Calculated properties

| formula | symmetry | case | functional | remark | result |
|---|---|---|---|---|---|
| Al₄Ru₃ | R-3m, No. 166 | - | PBEsol+DMFT | - | largest lasting moment of a d shell in the paramagnet 0.076 μB; largest instantaneous moment of a d shell 1.385 μB; mass enhancement of the quasiparticles 1.143 |
| AlCo₄Pt₄ | I4/mmm, No. 139 | - | PBEsol+DMFT | - | largest lasting moment of a d shell in the paramagnet 1.008 μB; largest instantaneous moment of a d shell 1.687 μB; mass enhancement of the quasiparticles 2.449 |
| Sn₅AuCo₄ | P4/mmm, No. 123 | - | PBEsol+DMFT | - | largest lasting moment of a d shell in the paramagnet 0.337 μB; largest instantaneous moment of a d shell 1.379 μB; mass enhancement of the quasiparticles 1.529 |
| RhIr₃La₂Ge₄ | P-4m2, No. 115 | at 20 GPa | PBEsol+DMFT | - | largest lasting moment of a d shell in the paramagnet 0.000 μB; largest instantaneous moment of a d shell 1.175 μB; mass enhancement of the quasiparticles 1.008 |
| In2CuMnS4 | Amm2 | - | PBEsol+DMFT | - | largest lasting moment of a d shell in the paramagnet 3.890 μB; largest instantaneous moment of a d shell 3.958 μB |
| CoV₄Se₈ | C2/m, No. 12 | on the lattice of Ti4CoSe8 | PBEsol+DMFT | - | largest lasting moment of a d shell in the paramagnet 1.454 μB; largest instantaneous moment of a d shell 2.225 μB |
| Hg₃Mn₃S₄Te₂ | P3m1, No. 156 | - | PBEsol+DMFT | - | largest lasting moment of a d shell in the paramagnet 4.581 μB; largest instantaneous moment of a d shell 4.618 μB |
| CoSbTe | Pmn21 | - | PBEsol+DMFT | - | largest lasting moment of a d shell in the paramagnet 0.105 μB; largest instantaneous moment of a d shell 1.332 μB; mass enhancement of the quasiparticles 1.250 |
| PdCoFe₂ | I4/mmm, No. 139 | on the lattice of Fe2CoNi | PBEsol+DMFT | - | largest lasting moment of a d shell in the paramagnet 1.738 μB; largest instantaneous moment of a d shell 2.340 μB; mass enhancement of the quasiparticles 3.336 |
| Cu₂Fe₃ | P-3m1, No. 164 | - | PBEsol+DMFT | - | largest lasting moment of a d shell in the paramagnet 2.596 μB; largest instantaneous moment of a d shell 2.778 μB |
| Hf2Ir2CoNiAl2 | P-4m2 | +1% uniaxial strain along [100] | PBEsol+DMFT | - | largest lasting moment of a d shell in the paramagnet 0.734 μB; largest instantaneous moment of a d shell 1.528 μB; mass enhancement of the quasiparticles 1.840 |
| ordered MnS₀.₅Se₀.₅ | I4₁/amd, No. 141 | - | PBEsol+DMFT | not the ground state | largest lasting moment of a d shell in the paramagnet 4.527 μB; largest instantaneous moment of a d shell 4.567 μB |
| FeCrTa₂ | Pm-3m, No. 221 | - | PBEsol+DMFT | - | largest lasting moment of a d shell in the paramagnet 0.421 μB; largest instantaneous moment of a d shell 1.843 μB; mass enhancement of the quasiparticles 1.380 |
| Cu₆LuSe₈ | Fm-3m, No. 225 | - | PBEsol+DMFT | - | largest lasting moment of a d shell in the paramagnet 0.010 μB; largest instantaneous moment of a d shell 0.437 μB; mass enhancement of the quasiparticles 1.007 |
| Ni₃Co₃Mo₄ | P3m1, No. 156 | - | PBEsol+DMFT | - | largest lasting moment of a d shell in the paramagnet 1.144 μB; largest instantaneous moment of a d shell 1.763 μB; mass enhancement of the quasiparticles 2.048 |
| CuPd₅ | P-6m2, No. 187 | - | PBEsol+DMFT | - | largest lasting moment of a d shell in the paramagnet 0.147 μB; largest instantaneous moment of a d shell 0.734 μB; mass enhancement of the quasiparticles 1.242 |